Calculated properties

With DFT-PBEsol, we obtain for the sodium lithium niobium oxide NaLiNb₂O₆ in #146 (biaxial ε_∥ = -2%, (11-20) plane) an electron band mass of 0.92 m_0.
Calculations on LuNbO4 in P-4m2 with DFT-PBEsol (remark: doubtful) yield an electron band mass of 0.58 m_0.